Hg2CuTi-type Fe2CrGa
functional: r2SCAN meta-GGA
Fe 3d projected DOS at the Fermi level (states/eV per Fe atom): 0.88
Cr 3d projected DOS at the Fermi level (states/eV per Cr atom): 0.99
Ga 4s projected DOS at the Fermi level (states/eV per Ga atom): 0.020
Ga 4p projected DOS at the Fermi level (states/eV per Ga atom): 0.20

LuIrSi (No. 62)
functional: r2SCAN meta-GGA
stiffness coefficient c44: 117 GPa
stiffness coefficient c55: 102 GPa
stiffness coefficient c66: 102 GPa

C10H17O2PS (C2)
functional: r²SCAN+rVV10 shifted to the HSE06 gap
n∞: 1.68
ε_inf: 2.83
real refractive index (589 nm): 1.70
long-wavelength birefringence: 0.103
birefringence at 589 nm: 0.114
constringence: 47

TiTa3(PO4)6 (No. 1)
functional: r²SCAN+U
O 2p electron count per atom (filled states): 4.9
centroid of the occupied O 2p PDOS (E_VBM = 0): -5.92 eV